At the PBE linear response level, Mn₂Fe₂Ge (I4/mmm) (transition: Néel) shows a Curie-Weiss temperature from linear response of -179 K, a linear-response magnon bandwidth W of 754 meV and a linear-response magnon speed of 21.2 km s⁻¹. According to DFT (r2SCAN), Mn2HfSn (Fm-3m) has a maximum on-site magnetic moment of 3.44 μ_B, a saturation magnetisation μ_0M_s of 1.00 T, a magnitude of the spin polarisation of the Fermi-level density of states of 46 % and a lowest energy among non-FM spin configurations, referenced to FM of 51 meV per magnetic atom. According to DFT-PBE, CrN (P-6m2) has a density of 6.81 g/cc, an energy above the convex hull of competing phases of 8 meV atom⁻¹, an E_coh per atom of 5.21 eV/atom and a Fermi-level density of states of 0.74 per eV per atom. When CrN (cubic, Fm-3m) is measured, the density is 6.14 g/cm³ (theoretical density). When CrN (rock-salt, Fm-3m) is measured, the cohesive energy is 5.15 eV per atom. According to r²SCAN+rVV10, RuSe₂O₆ (Imm2) has a density of 5.06 g/cc and an E_coh per atom of 4.11 eV/atom. According to DFT-PBE, sodium tetrachloroberyllate (Na₂BeCl₄) (Cmcm) has a mean atomic volume of 24.1 Å^3/atom. According to DFT (r2SCAN), YPdAs (P6₃mc) has an energy above the convex hull of competing phases of 17 meV atom⁻¹. According to r²SCAN+D4, W₃O₂Cl₁₄ (P1̄) has a density of 3.81 g/cc and an energy above the convex hull of competing phases of 16 meV atom⁻¹. At the DFT (r2SCAN) level, KCmPd₆ (Fm3̄m) shows a density of 10.77 g/cc, an energy above the convex hull of competing phases of 189 meV atom⁻¹, an E_coh per atom of 3.90 eV/atom and a Fermi-level density of states of 0.74 per eV per atom.